Calculated properties

## Al substituting for Co at the Σ5 (310)[001] symmetric tilt grain boundary in fluorite CoSi2, A = 0.89 nm² per solute
RPBE results
remark: not checked against measurements; the host has moments that may be an artifact; the fracture surfaces are metastable
Rice-Wang change in work of separation per solute atom, solute left in its as-cleaved position (negative if embrittling): -0.62 eV

## InGaZnO4 [P2/m], Au on Ga's site, with its cations ordered, net spin 1 μB at charge +1 and 0 μB at charge 0
DFT-r2SCAN results
remark: from an extrapolated curve; such values missed their lab check
E_rel (q = +1, from the q = 0 geometry): 0.48 eV
HR factor, q = +1, starting at the q = 0 geometry: 12

## V3Co [Pm-3n], r2SCAN structure
LAK + Boltzmann transport with a constant mean free path results
remark: the same calculation in r2SCAN missed its lab check
ordinary Hall coefficient R0 in the weak-field limit at 295 K (negative for electron-like carriers): 1.69 ×10⁻¹⁰ m³/C

## polar o-phase (Pca21) ZrO2 (111) film with 5 layers of metal ions and vacuum on both sides, polarization along c, H2O adsorbed on both sides, 3 per side per 46 Å² surface cell
r2SCAN+rVV10 results
remark: not checked against measurements
⟨d_bond⟩ in cation layer 1 from the P+ face: 2.127 Å
⟨d_bond⟩ in cation layer 2 from the P+ face: 2.133 Å
⟨d_bond⟩ in cation layer 3 from the P+ face: 2.137 Å
⟨d_bond⟩ in cation layer 4 from the P+ face: 2.135 Å
⟨d_bond⟩ in cation layer 5 from the P+ face: 2.141 Å

## SiH(CH3)2 adsorbed on Ir(111)
r2SCAN+rVV10//rev-vdW-DF2 results
remark: the same calculation in rev-vdW-DF2 missed its lab check; some starts fell apart, so it may be short-lived
formation energy relative to CH4(g), SiH4(g) and H2(g): -1.03 eV

## gaseous AlMe2Et⁺, doublet, cation of: ethyldimethylaluminium
ωB97X-D3(BJ) results
Hirshfeld partial charge on aluminum: 0.73 e
Hirshfeld group charge of each methyl ligand: -0.05 e
sum of Hirshfeld atomic charges over the CH2CH3 ligand: 0.36 e
Hirshfeld Nα − Nβ for the Al atom: 0.13
unpaired spin population on each methyl ligand from Hirshfeld analysis: 0.04
Hirshfeld ρ_spin(C₂H₅): 0.76

## isolated Hf atom on defective free-standing ML 1T-HfS2 (one V_S, upper S sublayer)
RPBE on r2SCAN+rVV10 geometries results
remark: the same calculation in r2SCAN+rVV10 missed its lab check; a site away from the opening is lower
maximum binding energy over all sites, relative to the free atom (positive = bound): 4.61 eV
ΔE_min (ref. adatom on pristine sheet): -0.42 eV

## clean Mo(110) surface, reaction Ru(PhEt)(Et-chd) → C16H21Ru* + H* (by C-H scission; Ru(PhEt)(Et-chd) = (1-ethyl-1,4-cyclohexadiene)(ethylbenzene)ruthenium), 1.12 nm² supercell
rev-vdW-DF2//r2SCAN+rVV10 results
remark: not checked against measurements
ΔE_rxn (separated reactants → adsorbed products): -4.44 eV

## a-SiO2 with 4.1 surface OH sites per nm², band of the rock of CH3 bonded to N (mixed with the rock of CH3 bonded to C; the lower in wavenumber of 2 such; 4 modes per cell) at the reacting site after the step O-H* + O-Hf(NEtMe)3* → (O)2Hf(NEtMe)2* + HNEtMe (earlier: Hf(NEtMe)4 binds at O-H and loses NEtMe as HNEtMe), cell area 1.5 nm²
DFT-PBEsol results
remark: such values missed their lab check in r2SCAN+rVV10; one small patch, and a learned potential made the glass; the product may have lower forms
intensity-weighted average harmonic wavenumber: 1069 1/cm

## a-Ga-Zn-O (cation ratio Ga:Zn = 5:1), O atom (bonded to 3 Ga; 3.16 Å from the defect) at an O vacancy holding one H (charge -1; as H on metal; the missing O was bonded to 2 Ga and 1 Zn; nearest metals Ga at 1.2 Å, Ga at 1.8 Å, Zn at 2.5 Å, Ga at 3.3 Å and Ga at 3.3 Å)
LAK on r2SCAN geometries results
remark: such values missed their lab check; a learned potential made the glass; metals trap two of the electrons, and in HSE06 such forms are almost never as stable as charge +1
¹⁷O quadrupolar coupling constant C_Q: 3.19 MHz

## hexagonal RhB, monocrystalline, zero surface specularity, mean over crystallographic orientations
r2SCAN + a Boltzmann size-effect model results
remark: not checked against measurements; its bulk resistivity comes from a calculation that missed its lab check
thin-film resistivity at 295 K and 5 nm thickness: 24.5 uOhm cm
thin-film resistivity at 295 K and 10 nm thickness: 16.7 uOhm cm
thin-film resistivity at 295 K and 20 nm thickness: 12.3 uOhm cm
thin-film resistivity at 295 K and 50 nm thickness: 9.41 uOhm cm

## gaseous InCl2(OSiH3), name: dichloro(siloxo)indium
B2GP-PLYP-D3(BJ)//ωB97X-D3(BJ) results
remark: not checked against measurements; the ion is at best metastable
adiabatic ionisation potential (AIP): 9.98 eV